DFT results

Crystal	Space group	Theory	Shear modulus [GPa]	Young's modulus [GPa]
Pd2Al3O7 (palladium aluminum oxide)	P3	r2SCAN	87	229
anti-CdCl2-type Cs2O	-	r2SCAN	4	11
Mo1 P2 S2	P-3m1	r2SCAN+rVV10	35	83
F1 Fe1 O3 Ti1	Cc	r2SCAN+U	79	206